| formula | space group | functional | O adsorption energy (HSE06+D4) [eV] | S adsorption energy (HSE06+D4) [eV] | HSE06-D4 adsorption energy of O relative to that of S [eV] |
|---|---|---|---|---|---|
| Cd₇Sb₂Te₄ (1112) surface | P4₂/nmc | the study of adsorption in HSE06+D4 (starting from r2SCAN+rVV10's structures) | 1.25 | -0.32 | 1.57 |
| Sr₃BN₃ (1 1 0) surface | P4/mmm | the study of adsorption in HSE06+D4 (starting from r2SCAN+rVV10's structures) | 0.25 | -2.01 | 2.27 |